## MnIrO4 (P2/m), -2% biaxial strain in the (100) plane
r²SCAN+rVV10 results
remark: doubtful
distance from Mn to its farthest first-shell neighbor: 1.919 angstrom
(100) out-of-plane strain: 2.515 %

## intermetallic Mn2Al3Ga3 (C222, #21), +2.4% equibiaxial strain in (001)
DFT-PBEsol results
distance from Mn to its farthest first-shell neighbor: 2.762 angstrom
(001) out-of-plane strain: -1.267 %

## NaMnO2 (sodium manganese oxide) (P2/c, #13), under uniaxial strain of -1.5% in the [001] direction
DFT-PBEsol results
distance from Mn to its farthest first-shell neighbor: 1.921 angstrom
⟨ε_⊥⟩: 0.338 %